gallium aluminum nitride (Ga2AlN3) (P31m), tin-on-gallium substitution (site 1 of 2), 1 of 12 replaced by PET-OMat-S (machine-learned potential) => substitution energy 2.15 eV
VSn3S6Se2 (P2/m), gallium-on-tin substitution (site 2 of 3), 1 of 6 replaced by r²SCAN (remark: doubtful: it includes the strain energy of another functional's geometry) => substitution energy 0.32 eV
H4CdCN2OCl2 (P-1), Br substituting for Cl (2-fold site), 1 in 8 by r2SCAN+rVV10 => substitution energy 0.34 eV
praseodymium palladium sulfide (PrPd3S4) (Pm-3n), yttrium-on-praseodymium substitution, 1 of 4 replaced by MACE-MPA-0 (machine-learned potential) => substitution energy 0.08 eV
BaCu2Sb2Se6 (P-1), bromine-on-selenium substitution (next to 1 Cu and 2 Sb), 1 of 18 replaced by HSE06 (remark: doubtful: it includes the strain energy of another functional's geometry) => substitution energy 0.18 eV
manganese carbide (Mn23C6) (Fm-3m), germanium-on-carbon substitution, 1 of 6 replaced by PBEsol (remark: doubtful) => substitution energy 2.64 eV
hexagonal close-packed Al, gallium on a lattice site, 1 of 48 replaced by HSE06 => substitution energy 0.14 eV
TiSi3TaC5 (P3m1), molybdenum-on-tantalum substitution, 1 of 4 replaced by r2SCAN+SOC (remark: doubtful: it includes the strain energy of another functional's geometry) => substitution energy 0.95 eV
lithium strontium silver phosphide (Li2SrAg2P2) (R-3m), sulfur-on-phosphorus substitution, 1 of 8 replaced by MS-B86bl (remark: doubtful: it includes the strain energy of another functional's geometry) => substitution energy -0.28 eV
Nb5Mo intermetallic (P4/mmm), titanium-on-niobium substitution (site 1 of 3), 1 of 20 replaced by OFR2 (remark: doubtful: it includes the strain energy of another functional's geometry) => substitution energy 0.21 eV
La3MnAlS7 (P63), Y substituting for La, 1 in 6 by PET-OMat-S (machine-learned potential) (remark: not the ground state) => substitution energy 0.50 eV
MoB3 (R-3m), P substituting for B, 1 in 24 by r²SCAN => substitution energy 1.94 eV
CrRh3 (Pm-3m), Fe substituting for Rh, 1 in 24 by PBEsol (remark: doubtful: two programs disagree under PBEsol) => substitution energy 0.17 eV
L12 TaCo3, silver-on-cobalt substitution, 1 of 24 replaced by HSE06 (remark: doubtful: it includes the strain energy of another functional's geometry) => substitution energy 1.72 eV
potassium niobium tin oxide (K2NbSnO6) (Fm-3m), lead-on-tin substitution, 1 of 4 replaced by PBEsol => substitution energy 2.94 eV
U2Co2In intermetallic (P4/mbm), zirconium-on-uranium substitution, 1 of 12 replaced by PET-MAD-S 1.6 (machine-learned potential) => substitution energy -2.01 eV
Hf2Ti2Al3 intermetallic (Cmmm), scandium-on-hafnium substitution, 1 of 8 replaced by r²SCAN => substitution energy 0.31 eV
A15 Ta3Sn, tungsten-on-tantalum substitution, 1 of 24 replaced by PET-OMAD-S (machine-learned potential) => substitution energy 0.45 eV
CaF2-type NiSi2, tungsten-on-nickel substitution, 1 of 16 replaced by HSE06 => substitution energy 1.65 eV
CuPN2 (I-42d), Hf substituting for Cu, 1 in 10 by r²SCAN => substitution energy 3.05 eV
W, aluminum on a lattice site, 1 of 32 replaced by optB88-vdW (remark: doubtful: it includes the strain energy of another functional's geometry) => substitution energy 0.06 eV
ordered GaTe0.5S0.5, tin-on-gallium substitution (next to 1 Ga and 3 Te) in a sheet, 1 of 18 replaced by r²SCAN => substitution energy 1.60 eV
Mg3TiZn8 intermetallic (P3m1), indium-on-magnesium substitution (next to 4 Mg and 12 Zn), 1 of 9 replaced by HSE06 => substitution energy 0.32 eV
Bi3Sb3S2Te7 (P1), arsenic-on-tellurium substitution (site 1 of 7), 1 of 14 replaced by rVV10 (remark: doubtful) => substitution energy 0.91 eV
HfPdGe (P31m), Ga substituting for Ge (next to 6 Hf and 3 Pd), 1 in 9 by r²SCAN => substitution energy 0.44 eV
Heusler TiCo2Al (Fm-3m), Ta substituting for Co, 1 in 16 by PBEsol => substitution energy 2.72 eV
stannite-type Cu2HgSnSe4, hafnium-on-tin substitution, 1 of 4 replaced by PET-OMat-S (machine-learned potential) => substitution energy -1.78 eV
Mg3Cd3S5Te (Cm), phosphorus-on-sulfur substitution (site 3 of 5), 1 of 15 replaced by r2SCAN+D3(BJ)-ATM (remark: doubtful: it includes the strain energy of another functional's geometry) => substitution energy 2.68 eV
Cu3Au-type CrPt3, tin-on-chromium substitution, 1 of 8 replaced by r2SCAN+rVV10 (remark: doubtful) => substitution energy -0.11 eV
Hf3GeO8 (I-42m), scandium-on-hafnium substitution (8-fold site), 1 of 12 replaced by r2SCAN+D3(BJ) => substitution energy 3.05 eV
Ca2Nb2O7 (Fd-3m), Te substituting for Ca, 1 in 8 by SevenNet-l3i5 (machine-learned potential) => substitution energy 6.19 eV
tolovkite (IrSbS) (P213), F substituting for S, 1 in 8 by LDA (remark: doubtful: it includes the strain energy of another functional's geometry) => substitution energy 0.63 eV